With RPA@r2SCAN, we obtain for NbVB<sub>2</sub> [I4<sub>1</sub>md, No. 109] a ΔH<sub>mix</sub> relative to VB (I41/amd) and NbB (I41/amd) of 45.53 meV atom⁻¹.